First-principles data

r2SCAN meta-GGA predicts that Al₁₂HePd₇ (space group P3m1) (NM calculation) has a mass density of 5.48 g/cm³, a cohesive energy E_c of 4.20 eV atom⁻¹ and a Fermi-level density of states of 0.189 per eV per atom.